[DFT-r2SCAN] Nb4CN3 (#38): EPC constant λ = 0.265, electronic mean free path at T = 300 K = 7.516 nm
[DFT-PBEsol] ZrNbAlC (P-3m1) (remark: doubtful): EPC constant λ = 0.236
[DFT-r2SCAN] TiNiCuAl (#216): EPC constant λ = 0.301, electronic mean free path at T = 300 K = 5.282 nm
[DFT-r2SCAN] Sc3AlC (#65), on the lattice of Sc3AlO (remark: doubtful): EPC constant λ = 0.304, electronic mean free path at T = 300 K = 3.987 nm
[DFT-r2SCAN] TaZr2W2Mo (Amm2): EPC constant λ = 1.298, electronic mean free path at T = 300 K = 3.141 nm
[DFT-PBEsol] Mg2NbAg3 (P4/mmm), on the lattice of Mg2NbPd3 (remark: doubtful): EPC constant λ = 0.315
[DFT-PBEsol] Rh3Pt (#221): EPC constant λ = 0.394, electronic mean free path at T = 300 K = 6.856 nm
[DFT-r2SCAN] LaPdGaAl2 (Imm2): EPC constant λ = 0.468, electronic mean free path at T = 300 K = 6.351 nm